Crystal & Space group & Case & Theory & Remark & Theoretical band gap [eV] & measured \\
\hline
titanium monotelluride & P4/nmm, tetragonal & - & HSE06+D3(BJ) & - & 0.00 & - \\
Cu$_{4}$Ge$_{2}$SeS$_{5}$ & P1, triclinic & - & DFT (LDA) & doubtful: the gap is so narrow that the bands may be crossed or inverted & 0.11 & - \\
Ba$_{5}$Ga$_{2}$Bi$_{5}$ & C2/m, monoclinic & - & DFT-HSE06 & - & 0.00 & - \\
TiIrPt & P6$_{3}$/mmc, hexagonal & - & r2SCAN+D3(BJ)-ATM+SOC & - & 0.00 & - \\
Au$_{4}$CuGa & - & thin (010)-oriented layer, ~11 Å thick ({001} of the parent tetragonal lattice), outermost Au replaced by Pt & DFT-HSE06 & - & 0.00 & - \\
(1 0 0)-oriented FeCoPtNi surface & I-4m2, tetragonal & 7.3 Å thick layer & DFT-HSE06 & - & 0.00 & - \\
RuPt & R-3m, rhombohedral & - & HSE12s & - & 0.00 & - \\
(0 0 1)-oriented Ti$_{5}$Se$_{4}$ surface & I4/m, tetragonal & 5.1 Å thick layer & DFT (LDA) & - & 0.00 & - \\
(0 0 1)-oriented wolframite-type magnesium tungstate surface & P2/c, monoclinic & 4.9 Å thick layer & DFT-PBEsol & - & 4.42 & bulk MgWO4 (wolframite, P2/c): band gap 4.06 eV (direct, optical absorption) \\
MgNiO3 & Pnma & (100) surface, 7.7 Å film & DFT-HSE06 & - & 1.11 & - \\
(1 0 0)-oriented PdGeBi surface & C2/m, monoclinic & 8.8 Å thick layer & DFT (LDA) & - & 0.00 & - \\
(1 0 0)-oriented TiNbAu surface & P4/nmm, tetragonal & 8.3 Å thick layer & DFT (LDA) & - & 0.00 & - \\
(1 0 0)-oriented Al$_{3}$B$_{2}$As$_{5}$ surface & Imm2, orthorhombic & 7.4 Å thick layer & DFT-HSE06 & - & 1.08 & - \\
Ca6AuAg & I4/mmm & (100) surface, 13.0 Å film & r2SCAN+D3(BJ)-ATM & - & 0.00 & - \\
(1 0 0)-oriented Cd$_{5}$STe$_{4}$ surface & Imm2, orthorhombic & 4.5 Å thick layer & DFT-PBEsol & - & 2.03 & - \\
NbV4W5 & P4/mmm & - & HSEsol & - & 0.00 & - \\